DFT results

Q: What does PBEsol against the same mixture relaxed again give for V3CAs (Cmcm) (compare: mixture)?
A: The ΔE vs. competing-phase mixture (PBEsol) is -21 meV atom⁻¹.